We ran r2SCAN molecular dynamics on the recoil ejection of SiF3 from the surface of Si(100)(2×1) with H–Si–Si–H dimers after taking up 5.1 × 10¹⁴ HF/cm² (5.412 eV center-of-mass recoil of SiF3 along the outward normal, with its Si atom 1.48 Å below the highest atom and 1 Si-Si bond to the substrate, cell area 1.18 nm², T = 0 K, one trajectory) and found that its gain in potential energy (at 298.3 fs) is 4.14 eV and its gain in potential energy (at 430.3 fs) is 4.14 eV.
When the Sr_Hf–Ti_Hf pair in hafnium oxide [Pca21] (ground-state configuration in each charge state) is calculated with r2SCAN (remark: the pair may not be bound; not checked against measurements), the relaxation volume (charge -4, Fermi level at the valence band top) is 19.7 Å³ and the relaxation volume (charge -4, Fermi level at the conduction band bottom) is 12.6 Å³.
When missing O atom with H added, near the boundary of amorphous HfO2 on amorphous SiO2 (2.0 Å into the a-HfO2 from interface 1) is calculated with HSE06 (remark: one site in one model; includes a wider rearrangement of the stack; not checked against measurements), the binding energy (positive if bound) relative to a free H atom (charge -1 before and after) is 2.75 eV, the binding energy (positive if bound) relative to a free H atom (charge -2 before and after) is 2.55 eV and the binding energy (positive if bound) relative to a free H atom (Fermi level at the CBM of amorphous HfO2) is 3.25 eV.
We ran r2SCAN on the Hf_Y–Si_Y pair in bixbyite yttrium oxide (charge -1, C1 symmetry, local vibrational mode: the highest of 2 found about its light atoms, mainly a stretch of O-Si) and found that its share of the mode's kinetic energy (on an O 1.71 Å from the defect's Si) is 0.63, its share of the mode's kinetic energy (on the defect's Si) is 0.27 and its angle of the motion from a ⟨100⟩ direction (for the defect's Si) is 25 degrees.
We ran r2SCAN + T-matrix and Boltzmann transport on Ni_B in zinc-blende boron phosphide (+1 charge state, 1 × 10²⁰ defects per cm³, excluding phonon scattering by free carriers) (remark: this method missed its lab check on dopants that give free carriers; rough, as its electronic state depends on the k-points) and found that its mean phonon-defect scattering rate from the force-constant change alone (1.5 THz) is 0.75 ns⁻¹, its mean phonon-defect scattering rate from the force-constant change alone (2 THz) is 2.8 ns⁻¹, its mean phonon-defect scattering rate from the force-constant change alone (3 THz) is 25 ns⁻¹, its mean phonon-defect scattering rate from the force-constant change alone (4 THz) is 170 ns⁻¹, its mean phonon-defect scattering rate from the force-constant change alone (6 THz) is 170 ns⁻¹ and its mean phonon-defect scattering rate from the force-constant change alone (8 THz) is 150 ns⁻¹.
When the transition state of boron in-diffusion at the (100) surface of rhodium (1.7 B/nm², most stable surface site ↔ most stable subsurface site within the top 2.15 Å) is calculated with rev-vdW-DF2, the vibrational frequency of B in the fixed host (lower of two modes across the path) is 203 cm⁻¹ and the vibrational frequency of B in the fixed host (higher of two modes across the path) is 766 cm⁻¹.
We ran PBEsol ΔSCF on r2SCAN+rVV10 geometries on a C atom (bonded to 2 C and N, and to Ta of the surface) of intact adsorbed aniline on bare (110)-oriented tantalum surface (adsorbate coverage of 0.81 per nm²) (remark: not checked against measurements) and found that its core-level C 1s binding-energy shift (relative to C bonded to N and 2 C in gaseous aniline, after adding the adsorbate-free surface's work function) is -0.40 eV.
We ran ωB97M-V/C-PCM//B3LYP-D4 on the aqueous cleavage of the Si-Ge bond of Si(GeH3)2(OH)-GeH3 (a cluster model of SiGe) by OH⁻ with N(CH3)4⁺ (3 further explicit waters, etchant at 1 mol/L, its parts already together, associative path) (remark: this method missed its lab check; the change with temperature is unreliable; ωB97M-V's barriers for Ge and SiGe are far above those from measured etch rates) and found that its log10 of the Eyring rate per bond in s⁻¹ (80 °C, 1 mol/L of preassociated etchant) is 6.1.
We ran r2SCAN+rVV10 on the reaction Br(g) → Br(surface) on initially bare Ir(100), after adsorbing 0.9 Br per nm² (1.18 nm² cell) (remark: this method missed its lab check) and found that its mean reaction energy (from zero up to this coverage) is -3.52 eV.
When an O vacancy near the interface of HfO2/SiO2 on Si(001) (model 2) (depth 0.8 Å into a-SiO2 above interface 1, the upper Si(001) face) is calculated with TASK (remark: one site in one model; one charge is only metastable; the same calculation in HSE06 missed its lab check), the transition level above valence band of Si (+2/0) is -1.80 eV.
We ran r2SCAN+rVV10//rev-vdW-DF2 on the Al[N(CH3)2]3 adsorbate on the Al-terminated Ni2Al3(10-11) slab (remark: the same calculation in rev-vdW-DF2 missed its lab check) and found that its adsorption energy (negative if bound) is -3.33 eV and its formation energy (against Al(s), CH4(g), NH3(g) and H2(g)) is 2.39 eV.
We ran r2SCAN+rVV10 on a surface N atom (bonded to 3 Ti, and to Si of the adsorbate; 0.1 Å above the adsorbate-free surface's top heavy atom) beside the adsorbed product of the step N-H* + SiH2Cl2 → N-SiH2Cl* + HCl on NH-terminated TiN(111) (1 ML of NH on the sites of the next N layer) (adsorbate coverage of 1.08 per nm²) (remark: an idealized termination; the product may have lower forms) and found that its shortest bond length N-Ti is 2.06 Å, its longest bond length N-Ti is 2.09 Å and its bond length N-Si (to the adsorbate) is 1.68 Å.
When H interstitial in amorphous In-Mg-O (In:Mg = 5:1) (sample-averaged value) is calculated with DD-PBE0 (remark: a learned potential made the glass; not checked against measurements; some of its traps are shallow in r2SCAN, and may ionise in a larger cell), the transition level below conduction band (+1/-1, between each charge's most stable site) is -0.64 eV.
When Tm-doped polar orthorhombic Hf0.5Zr0.5O2 (Pca2₁) with Tm on 6.25% of cation sites and charge-compensating vacancies on 1.56% of O sites (at zero stress, one Hf15Zr15Tm2O63 SQS realization, spatially uniform switching, roles of polar and spacer layers exchanged) is calculated with PBEsol (remark: the same calculation in r2SCAN+rVV10 missed its lab check; real films switch at far lower fields), the intrinsic coercive field from the path's steepest slope (forward) is 10.2 MV/cm and the intrinsic coercive field from the path's steepest slope (backward) is 9.0 MV/cm.
We ran B2GP-PLYP-D3(BJ)//ωB97X-D3(BJ) on the gas-phase dissociative ionization e⁻ + SiCl2(NMe2)2 → SiCl2(NMe2) + NMe2⁺ (rearranged) + 2 e⁻ (remark: not checked against measurements) and found that its thermochemical threshold energy at 0 K is 9.90 eV.
When inward transport of atomic hydrogen at the ZrSi2 (021) facet terminated by silicon (axes c < a < b, the most weakly bound atom of an adsorbed layer of 9.8 H atoms/nm² (6 per cell), with the others left on the surface, from its most stable site on the surface to that up to 2.58 Å deep, no tunneling) is calculated with r2SCAN+rVV10 + harmonic transition-state theory on rescaled rev-vdW-DF2 geometries and vibrations (remark: not checked against measurements), the log10 of the rate constant in s⁻¹ (200 °C) is 0.5, the log10 of the rate constant in s⁻¹ (300 °C) is 2.7 and the log10 of the rate constant in s⁻¹ (400 °C) is 4.2.
We ran r2SCAN with half a core hole on an O atom (of a hydroxyl; neighbours Ga at 1.97 Å (which has 4 O), Zn at 1.98 Å (4 O); H at 0.979 Å; 0.98 Å from the defect) at interstitial H (charge +1; as a hydroxyl; nearest metals Zn at 2.3 Å, Ga at 2.4 Å, Ga at 2.8 Å, Zn at 3.0 Å and Zn at 3.1 Å) in amorphous Ga-Zn-O with Ga:Zn = 1:2 (1 eV smearing, energy calibration from the experimental ZnO peak position) (remark: not checked against measurements; a learned potential made the glass; includes a lasting rearrangement of the glass) and found that its peak cross-section of the O K-edge absorption (the only peak) is 1.65 Mb.
When a single titanium adatom at a close-packed step of Nb(110) is calculated with RPBE (remark: functionals disagree on its spin; the slab's magnetism may be an artefact), the energy at the step's foot relative to the terrace is -0.957 eV.
We ran r2SCAN with semicore states on an O atom (bonded to 1 In and 2 Zn at 1.92 to 2.08 Å) in amorphous In-Zn-O with In:Zn = 2:1 (defect-free quenched configuration #4) (remark: such values missed their lab check; a learned potential made the glass) and found that its quadrupole coupling C_Q of ¹⁷O is 4.16 MHz.
When cleavage along the (001) plane of platinum silicide [Pnma] (MnP-type cell with c > a > b, cleaved at a 0.98 Å layer spacing, leaving Si atoms topmost on each face) is calculated with r2SCAN (remark: not checked against measurements; in r2SCAN the structure is unstable, or nearly so, even before it's strained), the relaxed work of separation (both faces together, in the 1×1 cell) is 3.18 J/m², the rigid work of separation (both faces together, unrelaxed) is 3.65 J/m², the peak traction (in rigid separation) is 26.6 GPa, the opening at the peak traction is 0.52 Å and the rigid work of separation per broken bond is 0.58 eV.
We ran RPBE ΔSCF on r2SCAN+rVV10 geometries on a surface Mo atom (bonded to 10 Mo, and to 2 O of the adsorbate; 0.1 Å above the adsorbate-free surface's top heavy atom) beside reacted SO2 (split into 2 × O (on Mo) and S (on Mo)) on bare (110)-oriented molybdenum surface (adsorbate coverage of 0.89 per nm²) (remark: other products may be lower) and found that its core-level Mo 3d5/2 binding energy (from the Fermi level, calibrated to one measured line) is 228.12 eV and its core-level Mo 3d5/2 binding-energy shift (relative to the substrate's own line) is 0.22 eV.
We ran rev-vdW-DF2//r2SCAN+rVV10 on the reaction N-H* + SnCl4 → N-SnCl3* + HCl (first ligand exchange) on β-Si3N4(0001) terminated with 6.0 NH2 and 6.0 NH groups per nm² (in-plane supercell area of 1.50 nm²) (remark: r2SCAN+rVV10 missed its lab check on barriers) and found that its activation barrier (from the adsorbed state) is 1.20 eV, its transition-state energy (relative to the separated reactants) is 0.16 eV, its reverse barrier (from the adsorbed products) is 0.04 eV and its overall barrier (largest rise from any state to a later one, desorption included) is 1.21 eV.
We ran r2SCAN on Sc_La in hexagonal lanthanum oxide [P-3m1] (net spin moment: 1 μB for charge +1, 0 μB for charge 0) (remark: one charge would lose its carrier to a band; such values missed their lab check) and found that its effective phonon energy (charge +1, along the +1/0 configuration coordinate) is 14 meV, its relaxation energy (charge 0, from the geometry of charge +1) is 0.69 eV, its Huang Rhys factor (charge 0, from the geometry of charge +1) is 20, its effective phonon energy (charge 0, along the +1/0 configuration coordinate) is 25 meV and its emission width at 0 K (electron capture at charge +1) is 0.44 eV.
When the Ca_Ga–V_Ga pair in β-gallium oxide (Ga sites: CN = 4 to O, d_avg = 1.84 Å, and CN = 6 to O, d_avg = 2.00 Å, M = 0 μB (q = -2), 1 μB (q = -3), metastable at q = -2) is calculated with HISS (remark: one charge is never the lowest (negative U); may be a broken-symmetry spin state; the pair isn't bound at some charges; an unsure charge correction; the carrier's state changes on the way, so the curve is extrapolated; from an extrapolated curve; such barriers missed their lab check, and real ones can be far lower), the classical capture barrier from the configuration-coordinate curves (electron capture at charge -2) is 0.40 eV.